{"compound": "Ca2Pd2Bi3", "space_group": "C2/m, #12", "method": "r2SCAN+rVV10", "bandwidth of hyperbolic dispersion [eV]": 0.00, "average interband ε₂ between 800 and 2500 nm": 36}
{"compound": "C11H9ClN4O4", "space_group": "P-1, #2", "method": "r2SCAN+rVV10", "formation energy from the elements [eV/atom]": -0.2}
{"compound": "CaLa3In12", "space_group": "P4/mmm, #123", "method": "r2SCAN", "formation energy from the elements [eV/atom]": -0.5}
{"compound": "Ba2Ni2Si", "space_group": "R-3m, #166", "method": "r2SCAN+rVV10", "formation energy from the elements [eV/atom]": -0.4}